r2SCAN predicts that calcium gallate (No. 14) (at T = 300 K) has a frequency below which heat is carried (50%) of 43 cm-1 and a frequency below which heat is carried (90%) of 187 cm-1.
r2SCAN+U gives SrNiSi2O6 (No. 15) a rms displacement at 298 K (Si, a) of 0.060 Å, a rms displacement at 298 K (Si, b) of 0.065 Å, a rms displacement at 298 K (Si, c) of 0.060 Å, a rms displacement at 298 K (O, a) of 0.081 Å, a rms displacement at 298 K (O, b) of 0.081 Å and a rms displacement at 298 K (O, c) of 0.077 Å.